Calculated properties

AM05 run on tetragonal Mg₂CdZn₂S₅ (space group I4̄m2, tetragonal) finished: hole mass (harmonic mean over directions) = 0.525 m_e
MS0 run on Rb4SSe (space group P4/mmm), (101) surface, 4.5 Å film finished: calculated smallest direct gap = 2.033 eV
r²SCAN+rVV10 run on monoclinic MgHfTi₂O₇ (space group C2, monoclinic), neutral O vacancy (site 2 of 4), 33-atom cell, from the pure elements (remark: doubtful: it includes the strain energy of another functional's geometry) finished: defect formation energy = 6.54 eV
PBEsol run on BaSr2TiAl2O9 (space group P-3m1) (remark: doubtful: the average over energy may be far from the value at the Fermi level itself, and can even change the other way) finished: density of states within about 0.4 eV of the Fermi level = 0.626 states/eV per atom
HSE06 run on rhombohedral CuGaSn(112̄0) surface (space group R3̄m, rhombohedral), 10.7 Å film finished: calculated band gap = 0.00 eV
PBEsol run on tetragonal Rh₃Pt₅ (space group I4/mmm, tetragonal), Zn dopant on a Pt site (next to 8 Pt and 4 Rh), 5% Zn finished: density of states within about 0.4 eV of the Fermi level = 1.472 states/eV per atom
MACE-MPA-0 (machine-learned potential) run on K6O2Se (space group P-31m) finished: elastic constant C44 = 5.01 GPa, Poisson's ratio (Hill average) = 0.347, longitudinal speed of sound in a polycrystal = 3.214 km/s, transverse speed of sound in a polycrystal = 1.556 km/s, elastic Debye temperature = 162.0 K
HISS run on rhombohedral Sc₄Co₂Cu(101̄1) surface (space group R3̄m, rhombohedral), 11.2 Å film (remark: doubtful: it includes the strain energy of another functional's geometry) finished: surface energy = 1.73 J/m2
PBEsol run on monoclinic Sc₈P₃S₄ (space group C2/m, monoclinic), Se dopant on a P site (site 2 of 2), 1 in 6 finished: density of states within about 0.4 eV of the Fermi level = 0.417 states/eV per atom
HSE03 run on WMo2O6 (space group P42/mnm), (100) surface, 4.9 Å film finished: work function = 4.85 eV
LDA run on tetragonal CdHg₂ZnS₄ (space group I4̄2m, tetragonal), Cu dopant on a Zn site, 1 in 4 finished: calculated gap between filled and empty levels = 0.000 eV
PBEsol run on orthorhombic Ba₄AsSe₂(010) surface (space group Cmcm, orthorhombic), 15.1 Å film finished: work function = 2.37 eV
PBEsol run on monoclinic Ba₄CuAu₂Zn (space group Cm, monoclinic) finished: density of states within about 0.4 eV of the Fermi level = 0.751 states/eV per atom, energy of mixing from Ba4Au3Zn and Ba4Cu3Zn in the Pmm2 structure = 0.052 meV/atom
r²SCAN+D3(BJ) run on TaSn2Se6 (space group C2/m), sheet, 1 layer finished: energy of formation = -0.48 eV/atom
r2SCAN run on SrPd2In (space group R-3m) finished: volume = 23.9 Å³/atom
PET-MAD-S 1.6 (machine-learned potential) run on tetragonal Zr₂RuGe₂ (space group P4/mbm, tetragonal) finished: shear modulus (Hill average) = 54.69 GPa, Young's modulus (Hill average) = 146.6 GPa, elastic constant C11 = 191.6 GPa, elastic constant C12 = 160.5 GPa, elastic constant C13 = 120.3 GPa, elastic constant C33 = 196.8 GPa
r2SCAN run on Zn2Cr3GaSe8 (space group R-3m), neutral Se vacancy (next to 3 Cr and 1 Zn), 28-atom cell, from the pure elements (remark: not the ground state) finished: defect formation energy = 3.08 eV
r2SCAN run on Hg2SeTe (space group Pmn21), (110) surface, 8.0 Å film finished: surface energy = 0.23 J/m2
OFR2 run on tetragonal ordered Ta₀.₂Nb₀.₈ (space group I4/m, tetragonal) finished: density of states within about 0.2 eV of the Fermi level = 1.499 states/eV per atom
LDA run on Ti₂AlC MAX phase finished: density of states within about 0.4 eV of the Fermi level = 0.411 states/eV per atom
HSE06 run on trigonal Ba₃HfFe₂O₉ (space group P3̄m1, trigonal) finished: largest spin moment on one atom = 3.766 μB
r2SCAN run on cubic Mg₆SiO₈ (space group Fm3̄m, cubic), Sb dopant on a Mg site, 1 in 12 finished: lattice constant a = 8.516 Å, mean distance from the doped site to its 6 nearest neighbours = 2.296 Å, change in volume per atom = 7.625 %
SCAN+rVV10 run on orthorhombic YbPtGe(010) surface (space group Pnma, orthorhombic), 8.7 Å film (remark: doubtful: it includes the strain energy of another functional's geometry) finished: surface energy = 1.49 J/m2
AM05 run on SrPtZn (space group P63/mmc), (11-20) surface, 4.3 Å film finished: surface energy = 1.18 J/m2
vdW-DF3-opt1 run on rhombohedral ZrSHBr (space group R3m, rhombohedral), 2D form, 2 layers (remark: doubtful) finished: electron affinity = 6.25 eV
PBEsol run on orthorhombic SrZnGa₂(110) surface (space group Cmcm, orthorhombic), 8.5 Å film finished: density of states within about 0.2 eV of the Fermi level = 0.371 states/eV per atom
LDA run on tetragonal BaNiSnGe₂(100) surface (space group I4mm, tetragonal), 9.1 Å film (remark: doubtful: it includes the strain energy of another functional's geometry) finished: surface energy = 0.87 J/m2
r2SCAN run on tetragonal YFe₂Ga₂C (space group P4/mmm, tetragonal), Lu dopant on an Y site, 1 in 4 finished: lattice constant a = 3.826 Å, lattice constant c = 5.481 Å, mean distance from the doped site to its 18 nearest neighbours = 3.108 Å, change in volume per atom = -0.628 %
r2SCAN run on cubic RhNiCuZn(110) surface (space group F4̄3m, cubic), 8.2 Å film finished: density of states within about 0.2 eV of the Fermi level = 0.838 states/eV per atom, spin polarisation near the Fermi level = -58.23 %, largest spin moment on one atom = 0.733 μB
HSE06 run on GeO, S dopant on an O site in a sheet, 1 in 16 (remark: doubtful) finished: electron affinity = 2.61 eV
HSE06 run on Fr2ThI6 (space group P-3m1) finished: volume = 51.7 Å³/atom
PBEsol run on monoclinic SrH₂PbO₂Br₂(010) surface (space group Cm, monoclinic), 8.1 Å film finished: electron affinity = 2.40 eV